Calculated properties

1. amorphous In-Ga oxide (In:Ga = 1:2), O atom (bonded to 1 In and 2 Ga; 2.69 Å from the defect) at interstitial H (charge -1; as H on metal; nearest metals Ga at 1.5 Å, Ga at 1.9 Å, Ga at 2.8 Å, In at 3.0 Å and Ga at 3.1 Å): LAK on r2SCAN geometries (remark: such values missed their lab check; a learned potential made the glass; usually not the lowest form at this charge) ¹⁷O NMR quadrupolar coupling parameter C_Q 4.89 MHz
2. InGaZnO4 (space group P2/m), Ga on Zn's site next to a vacancy of In, with its cations ordered, on the In site with 6 O neighbours at a mean 2.19 Å, net spin 2 μB at charge +2 and 1 μB at charge +1: hybrid DFT (HSE06) (remark: the same atoms are lower as another defect; such values missed their lab check) effective vibrational quantum ħΩ at charge +2 along the generalized coordinate Q between charge states +2 and +1 27 meV, Franck–Condon energy E_FC in final charge state +1, from the ground-state geometry of initial charge state +2 1.20 eV, Huang–Rhys factor in charge state +1, starting from the geometry of charge state +2 32, effective vibrational quantum ħΩ at charge +1 along the generalized coordinate Q between charge states +2 and +1 33 meV, free-to-bound emission linewidth at 0 K (electron capture in charge state +2) 0.50 eV
3. pristine β-Si3N4(0001), C atom (in C5H5Mg; bonded to H and 2 C, and to N of the surface) of reacted MgCp2 (split into C5H5Mg (on N and Si) and C5H5 (on Si)), coverage 0.67 × 10¹⁴ cm⁻²: PBEsol ΔSCF on r2SCAN+rVV10 geometries (remark: not checked against measurements; the surface is metastable, as it has a lower form; other products may be lower) carbon 1s core-electron binding energy shift (ΔCEBE) relative to the C site bonded to H, 2 C and Mg in a free magnesocene molecule 1.58 eV
4. Si(110) surface with each topmost Si atom bonded to one F atom, etch step (*Si)(*SiF)SiF2 + F2(g) → (*Si)SiF3 + *SiF2 (F2 breaking the Si-Si chain bond; once the site has reacted with 1 F2), computational cell spanning 1.25 nm² in the surface plane: r2SCAN+rVV10 ZPE correction to the activation energy from the adsorbed state -0.02 eV, change in zero-point energy from the separated reactants to the transition state 0.00 eV, zero-point vibrational energy (ZPVE) correction to the pre-reaction adsorption energy 0.02 eV
5. Cu-for-Al substitution at the coincidence-type interphase boundary between (111)-oriented Al3Sc and (0001)-oriented Ti, Al site, d = 3.6 Å from interface, 0.87 nm²/solute atom, surface cells 1:4, twist θ = 0°, ε(Ti) = -1.6% and -1.6%: DFT (r2SCAN) (remark: not checked against measurements; an idealized interface, with no sites tried inside the Ti) impurity segregation energy with respect to a substitutional lattice site in bulk Al3Sc (negative if bound) 0.25 eV
6. bare Ge(100), with buckled dimers (p(2×2)), O atom (bonded to C and Si; one of 3 alike) of intact adsorbed Si(OEt)4, coverage 0.78 per nm²: HSE06 ΔSCF on r2SCAN+rVV10 geometries (remark: its lab check passed, but had no case like this) O 1s core-level binding energy (CLBE, from the surface's pre-adsorption vacuum level, aligned to one measured peak) 537.60 eV
7. amorphous Ga-Zn oxide (Ga:Zn = 1:1), hydroxyl's O at an O vacancy holding two H (charge +2): DFT (r2SCAN) (remark: such values missed their lab check; a learned potential made the glass; some sites include a lasting rearrangement of the glass) 8-site mean of the magnitude of C_Q = eQV_zz/h for O-17 6.42 MHz, 8-site minimum of the magnitude of C_Q = eQV_zz/h for O-17 4.73 MHz, maximum absolute nuclear quadrupole coupling constant C_Q of oxygen-17 among 8 sites 7.52 MHz, variability (1 SD) in the magnitude of the ¹⁷O QCC (C_Q) across 8 sites 1.01 MHz, ¹⁷O NQCC magnitude abs(C_Q), averaged over the 3 sites where it is bonded to 2 Ga 7.35 MHz, ¹⁷O NQCC magnitude abs(C_Q), averaged over the 3 sites where it is bonded to 3 Zn 5.39 MHz
8. gaseous Si(iPr)Cl2, name: dichloro(isopropyl)silicon: G0W0@ωB97X-D3(BJ)//ωB97X-D3(BJ) (remark: not checked against measurements) binding energy of occupied level 1 counted down from the HOMO, degenerate levels counted once 8.5 eV, binding energy of occupied level 2 counted down from the HOMO, degenerate levels counted once 11.0 eV, binding energy of occupied level 3 counted down from the HOMO, degenerate levels counted once 11.4 eV, binding energy of occupied level 4 counted down from the HOMO, degenerate levels counted once 11.8 eV, binding energy of occupied level 5 counted down from the HOMO, degenerate levels counted once 12.2 eV, binding energy of occupied level 6 counted down from the HOMO, degenerate levels counted once 12.5 eV
9. the aqueous equilibrium [Ge(OH)6]²⁻ + C2H5NO2 ⇌ [Ge(C2H3NO2)(OH)4]²⁻ + 2 H2O, ligand, in any protonation state: acetohydroxamate: ωB97M-V/SMD//B3LYP-D4 with no outer waters (remark: not checked against measurements, and ωB97M-V/SMD's mean absolute error on binding constants is 9.3 log units) log10 equilibrium constant (25 °C) 9.5, standard Gibbs free energy change for the reaction at 25 °C -54.0 kJ/mol
10. alpha-quartz SiO2, copper-hafnium pair (Cu_i–Hf_Si), charge +2, spin 1/2, about C1 symmetry, nucleus: O with 2 Si at 1.62 to 1.65 Å, 2.61 Å from the atom with the most spin: hybrid DFT (HSE06) smallest-magnitude principal value of the ¹⁷O hyperfine tensor -6.43 MHz, oxygen-17 hyperfine interaction tensor eigenvalue with the middle absolute value -6.53 MHz, principal component of A(¹⁷O) with the largest absolute value -13.5 MHz, A_iso^core(¹⁷O) 1.46 MHz
11. reaction SiHCl3* → SiHCl2* + Cl* on Ni-terminated δ-Ni2Si(100) (axes b < a < c) precovered with 5.7 Cl per nm², 1.05 nm² of surface per periodic cell: rev-vdW-DF2 (remark: this method missed its lab check on clean surfaces' barriers; the barrier may be too high, as the path starts above the reactants' lowest state) forward activation barrier from the adsorbed reactant 0.81 eV, saddle-point energy with respect to the gaseous reactant -0.11 eV, ΔΔE_TS (covered − clean, each vs. gas phase) 1.20 eV
12. MgO, sodium-sodium pair (Na_Mg–Na_Mg), charge 0, spin 1, about D2h symmetry, nucleus: O with 5 Mg at 2.04 to 2.12 Å and 1 Na at 2.19 Å, 3.15 Å from the atom with the most spin, mean of 4 alike: PBEsol on HSE06 geometries (remark: HSE06, which gave the structure, may spread the hole too far; not a gapped ground state in this method) isotropic part of the ¹⁷O hyperfine tensor -0.58 MHz, ¹⁷O dipolar hyperfine coupling T (A∥ = a_iso + 2T) -2.23 MHz, C_Q(¹⁷O) 0.61 MHz, spin-up minus spin-down electron count in the atom's Voronoi cell 0.056 electrons
13. C (space group Fd-3m), vanadium (V, which isn't a vacancy) on C's site, charge -1, spin 1, about Td symmetry, nucleus: C with 3 C at 1.49 Å and 1 V at 1.82 Å, 1.82 Å from the atom with the most spin, mean of 4 alike: PBEsol on HSE06 geometries ¹³C Fermi contact term a -11.0 MHz, ¹³C anisotropic hyperfine parameter b (A∥ = a + 2b) 0.60 MHz, spin-up minus spin-down electron count in the atom's Voronoi cell 0.021 electrons
14. short-circuited CoSi2/o-Hf0.5Zr0.5O2/CoSi2 heterostructure (polar Pca2_1 phase, Si-terminated electrodes, all layers (001)-oriented), 8 cation planes thick, ordered alloy, fluorite-type CoSi2 strained to fit the film, abrupt single-domain model, polarization counted from cubic fluorite, with 1/2 O added for each outermost cation at its top interface, polarized toward the top interface: TASK on r2SCAN+rVV10 geometries (remark: the same calculation in HSE06 missed its lab check; the electrode is strained by up to 5.1%) electron barrier Φ_e at the interface with negative bound polarization charge 1.80 eV, electron barrier Φ_e at the interface with positive bound polarization charge 1.33 eV, Φ_p (P pointing away from the interface) 3.52 eV, Schottky barrier for holes Φ_Bp (P toward the contact) 3.99 eV
15. monoclinic As2Te3, manganese at the arsenic position, at the 4i position with 6 Te nearest neighbours, average bond length 2.88 Å, with elemental reservoirs: rev-vdW-DF2 with HSE06 band edges (remark: not checked against measurements) defect formation energy E^f for a mid-gap Fermi level -0.47 eV, defect charge state q (E_F at midgap) 1 e
16. fluorinated monoclinic ZrO2(-111), with 18.0 F per nm², reaction Zr* + 4 F* + 2 iPrOH(g) → Zr vacancy + ZrF2(OiPr)2(g) + 2 HF(g) at a top Zr atom (originally bonded to 6 F; already out on the surface, 6.4 Å from its lattice site), in a rebuilt form of the surface, 1.33 nm² cell: ωB97M-V//r2SCAN+rVV10 (remark: r2SCAN+rVV10 missed its lab check on which materials etch; the last uptake includes an O atom's return to its site; the surface has many rebuilt forms, and lower ones may exist; the surface is metastable, as it has a lower form) overall reaction energy, normalised to the number of atoms removed 3.25 eV
17. InP (space group F-43m), Cu substituting for In at the P core of a 90° Shockley partial, Burgers vector 1/6⟨112⟩, line along ⟨110⟩, glide plane (111), core structure: glide set, with the double-period reconstruction, one defect per 16.7 Å of line: HSE06 on r2SCAN geometries (remark: the same calculation in r2SCAN missed its lab check in Si; includes the potential of a charged line, which depends on the cell) binding energy to the dislocation in charge state -2 (positive = attractive) 0.98 eV, binding energy to the dislocation in charge state -1 (positive = attractive) 0.78 eV
18. SiH2F adsorbed on Ni/Si-terminated NiSi(010) (axes b < a < c): r2SCAN+rVV10//rev-vdW-DF2 (remark: the same calculation in rev-vdW-DF2 missed its lab check; a bond is so stretched that an adsorbate may be little more than its pieces; some starts fell apart, so it may be short-lived) formation energy taking HF(g), SiH4(g) and H2(g) as reference states -2.49 eV
19. pristine (110) facet of W, ordered monolayer of the thiol C18H38S (R-SH → RS* + ½ H2, R = octadecyl), 2-molecule cell, 4.04 molecules/nm²: rev-vdW-DF2 (remark: this kind of calculation missed its lab check) adlayer thickness from the outermost atom of the uncoated surface to that of the adsorbates, disregarding hydrogen 18.6 Å
20. thermal ALD of CoSi on Co/Si-terminated CoSi(100) from Co(iPr-amd)2, then SiH4, then H2, doses: 10 Pa for 2 s then 100 Pa for 10 s then 100 Pa for 10 s, with 5 s purges, iPr-amd: N,N'-diisopropylacetamidinate: a mean-field microkinetic model on optB88-vdW//rev-vdW-DF2 (worse than guessing on published processes) (remark: this model missed its lab check; growth from the precursor alone may be false; the precursor already loosens a ligand as it lands; the model has no sink for the precursor's carbon, so any that stays limits growth; self-limited growth, off the film's composition, with solid Si3N4 favoured) net areal density of Co atoms added per cycle at 200 °C 0.43 atoms/nm², net areal density of Si atoms added per cycle at 200 °C 0.85 atoms/nm²
21. 4H-SiC, nitrogen-beryllium pair (N_C–Be_Si), lowest-energy structure taken separately for each charge: DFT (r2SCAN) (remark: not checked against measurements) (0/-1) thermodynamic transition level above the valence band edge 0.29 eV, dε(0/-1)/dP, referenced to the VBM 1 meV/GPa, pressure coefficient of E_C − ε(0/-1) 1 meV/GPa
22. monoclinic ZrO2, vanadium at the zirconium position, charge -2, spin 3/2, about C1 symmetry, nucleus: Zr with 7 O at 2.03 to 2.28 Å, 3.14 Å from the atom with the most spin: PBEsol on HSE06 geometries (remark: hardly checked against measurements for such a metal; the isotropic part lacks core polarization) ⁹¹Zr anisotropic hyperfine coupling constant b (A∥ = a + 2b) -0.23 MHz
23. pristine aluminum (111) substrate, C atom (in C12H10Co2O6; bonded to O and Co; one of 4 alike) of reacted dicobalt hexacarbonyl tert-butylacetylene (rearranged), coverage 0.91 × 10¹⁴ cm⁻²: r2SCAN on r2SCAN+rVV10 geometries (remark: other products may be lower) net Bader charge of the carbon atom in the ground state 0.87 e, Bader charge of C with the core hole (hole charge included) 0.22 e, Bader electrons gained by the adsorbate upon core-hole creation (overestimates the charge transfer) 0.85, initial-state C 1s CLS range over like atoms (max − min) 0.05 eV
24. Sb adatom at a close-packed V(110) step: RPBE E(step foot) − E(terrace) -0.641 eV